DFT results

Calculations on the reaction O-H* + WF6 → O-WF5* + HF (first ligand exchange) on α-cristobalite SiO2(101) with 2.4 OSi(CH3)3 nm⁻² and 2.4 OH nm⁻² (1.63 nm² cell) with HSE06-D3(BJ)//r2SCAN+rVV10 yield a calculated E_LUMO − E_HOMO of the thin slab before the step (surface states counted) of 6.73 eV, a highest occupied level of the slab relative to the vacuum level before the reaction of -7.51 eV, an E_LUMO − E_vac of the slab before reaction of -0.79 eV, a calculated band gap Eg of the thin slab with surface states at the transition-state geometry of 2.83 eV, a calculated thin-slab band gap including surface states after the reaction and removal of any gaseous product of 3.13 eV and an ε_HOMO of the product slab relative to the vacuum level after removal of any volatile product of -7.57 eV.
With rev-vdW-DF2, we obtain for CH2 on Mo(110) precovered with 1.7 ethylbenzene molecules per nm² (1.75 nm² cell, PhEt: ethylbenzene) (remark: this method missed its lab check on clean surfaces; the search may have missed a lower arrangement of the layer; the clean surface's cell may differ in width) an E_ads − E_ads(clean surface), positive if weaker of -0.01 eV.